Calculated properties

Task: estimate the HSE06 on r²SCAN geometries result for a Ga atom (bonded to 4 O; to 5 O without the defect; 2.27 Å from the defect) at an O vacancy (charge +2; the missing O was bonded to 1 In, 2 Ga and 1 Zn; nearest metals Ga at 2.1 Å, Ga at 2.3 Å, In at 2.7 Å, Ga at 3.0 Å and Zn at 3.0 Å) in amorphous InGaZnO_x (In/Ga/Zn molar ratio 2/1/1) (remark: such values missed their lab check; a learned potential made the glass; includes a lasting rearrangement of the glass).
Answer: quadrupole coupling C_Q of ⁷¹Ga 27.0 MHz

Task: estimate the optB88-vdW//rev-vdW-DF2 result for *CHCHO + *O → *CHCO + *OH on Ir(100) (remark: the same calculation in rev-vdW-DF2 missed its lab check; a much lower path may exist).
Answer: activation barrier from the separately adsorbed reactants 1.46 eV

Task: estimate the r²SCAN on HSE06 geometries result for B on the Si site paired with S on the O site (B_{Si}–S_{O}) in α-quartz SiO2 (space group P3_221) (charge +2, spin 1/2, about C1 symmetry, nucleus: O with 1 S at 1.58 Å and 1 Si at 1.74 Å, 1.58 Å from the atom with the most spin) (remark: in a test radical the isotropic part was over 25% off the all-electron value).
Answer: isotropic ¹⁷O hyperfine coupling a -32.8 MHz and axial ¹⁷O hyperfine coupling b (A∥ = a + 2b) -32.9 MHz

Task: estimate the r²SCAN ΔSCF result for Ge on the Ga site paired with Mg on the Ga site (Ge_{Ga}–Mg_{Ga}) in β-Ga2O3 (charge 0, on the Ga site with 4 O at 1.84 to 1.87 Å and the Ga site with 6 O at 1.94 to 2.07 Å, atom: Mg with 6 O at 1.98 to 2.12 Å, part of the defect) (remark: such values missed their lab check, which had only other elements; the frozen core may make Mg's shifts 10 to 20% too large).
Answer: core-level Mg 2p binding-energy shift (relative to Mg on Ga's site at charge -1) 0.44 eV, initial-state part of the Mg 2p shift (relative to Mg on Ga's site at charge -1) 0.43 eV and final-state (screening) part of the Mg 2p shift (relative to Mg on Ga's site at charge -1) 0.01 eV